MgAg$_{2}$SiTe$_{2}$S$_{2}$ (space group C2) | r²SCAN+D4 (remark: doubtful: it includes the strain energy of another functional's geometry) | mixing energy relative to MgAg$_{2}$SiTe$_{4}$ and MgAg$_{2}$SiS$_{4}$ in the I-42m structure: 19.08 meV/atom